Simulation summary

Task: estimate the r²SCAN result for a neutral Ge vacancy in CuTaGe (No. 62) (24 atoms per supercell, pure elements as reference).
Answer: formation energy 2.0 eV

Q: What does GGA-PBEsol give for a Ga-on-B substitution in AlB2-type MgB₂ (No. 191) (site fraction 1/48)?
A: The substitution energy is 2.0 eV.

Task: estimate the AM05 result for a neutral Te vacancy (site 3 of 3) in MgCd2Te3 (P21) (24-atom cell, from the pure elements) (remark: doubtful: it includes the strain energy of another functional's geometry).
Answer: formation energy 2.9 eV

Q: What does HSE give for a K-on-Sr substitution in Ga₂Ca₂Sr (No. 127) (site fraction 1/6)?
A: The substitution energy is 0.8 eV.

Q: What does rVV10 give for a sheet of Ge3AsP2 (C2/m) (1 layer)?
A: The formation energy is 0.1 eV per atom.

Task: estimate the r²SCAN+D3(BJ)-ATM+SOC result for a Ba-on-La substitution (13-fold site) in YLa₄Mg₃ (No. 123) (site fraction 1/16) (remark: doubtful: it includes the strain energy of another functional's geometry).
Answer: substitution energy 0.6 eV

Task: estimate the SG4 result for CaLa4N4 (I4/m) (remark: doubtful: it includes the strain energy of another functional's geometry).
Answer: formation energy -1.1 eV per atom

Task: estimate the HSE result for the (112̄0) face of ordered Cd₀.₂₅Hg₀.₇₅S₀.₅Te₀.₅ (No. 160) (d_slab = 8.7 Å).
Answer: ionization potential 5.8 eV

Q: What does r²SCAN give for Pt₂Si₃ (No. 194)?
A: The density of states within about 0.4 eV of the Fermi level is 0.262 states/eV per atom.

Task: estimate the mBEEF result for FeBaN₃ (No. 2).
Answer: density of states within about 0.4 eV of the Fermi level 0.308 states/eV per atom, spin polarisation near the Fermi level 25.91 % and largest spin moment on one atom 1.017 μB

Task: estimate the PET-OMAD-S (machine-learned potential) result for a Si-on-Al substitution in AlBa (No. 166) (site fraction 1/14).
Answer: substitution energy -0.5 eV

Q: What does PBEsol+DMFT give for Sn₂CoCu₄S₇ (No. 5) (remark: not the ground state)?
A: The calculated band gap is 0.5 eV.

Task: estimate the GGA-PBEsol result for the (100) face of CdMg₂Se₂Te (No. 36) (d_slab = 19.6 Å).
Answer: calculated smallest direct gap 2.050 eV

Task: estimate the r²SCAN+rVV10 result for a Cl-on-Se substitution (site 3 of 3) in Sn₂ZrSe₆ (No. 164) (site fraction 1/24) (remark: doubtful: it includes the strain energy of another functional's geometry).
Answer: substitution energy -0.7 eV

Q: What does HSE give for Sn₃Pd₂RuMg₃ (No. 189)?
A: The calculated band gap is 0.0 eV.

Task: estimate the r²SCAN result for TiRh2Sn (Immm).
Answer: lattice constant a 4.119 Å, lattice constant b 4.120 Å, lattice constant c 7.313 Å, density 9.964 g/cm³, mean distance to the nearest neighbour 2.754 Å and mean distance from Sn to its 12 nearest neighbours 2.807 Å

Q: What does LDA give for a Zr-on-Hf substitution in Co₄VHf (No. 216) (site fraction 1/4) (remark: doubtful)?
A: The net spin moment of the cell is 0.252 μB.

Task: estimate the r²SCAN result for BeCd3Se4 (P-43m).
Answer: lattice constant a 5.882 Å

Task: estimate the r²SCAN result for a Ba-on-Sr substitution (site 1 of 3) in Au₃Sr₇ (No. 186) (3.57% Ba substitution).
Answer: lattice constant a 11.10 Å, lattice constant c 7.270 Å, mean distance from the doped site to its 3 nearest neighbours 3.236 Å and change in volume per atom 0.770 %

Task: estimate the GGA-PBEsol result for a neutral Te vacancy in Rb₂TeSe₂ (No. 9) (30 atoms per supercell, pure elements as reference) (remark: doubtful).
Answer: formation energy 1.8 eV

Task: estimate the OFR2 result for HfNi (No. 157).
Answer: density of states within about 0.4 eV of the Fermi level 0.884 states/eV per atom

Task: estimate the rVV10 result for CoC4N2H4Cl2 (Cmmm).
Answer: net magnetic moment 0.1 μB per atom

Q: What does r²SCAN give for a Cr-on-Fe substitution in a sheet of Ga₂Fe₂S₅ (site fraction 1/8) (remark: not the ground state; doubtful)?
A: The spin polarisation near the Fermi level is -31.15 %.

Q: What does HSE12 give for NiBaO₃ (No. 186)?
A: The calculated widest gap near the Fermi level is 3.690 eV and the calculated gap between filled and empty levels is 3.690 eV.